Computed values

PET-OMAD-S (machine-learned potential) gives orthorhombic ordered Hf0.125Zr0.875 (space group Immm, #71) (-1.2% biaxial strain in the (100) plane) an energy relative to the unstrained cell of 3.455 meV/atom and a mean in-plane stress, positive in tension of -2.093 GPa.
MACE-MPA-0 (machine-learned potential) gives trigonal GaInAg2O4 (space group P312, #149) a bulk modulus of 114 GPa.